{"compound": "monoclinic MnZn5O6", "space_group": "Cm, monoclinic", "method": "HSE06 hybrid DFT", "remark": "not the ground state", "net magnetic moment [μB per atom]": 0.42}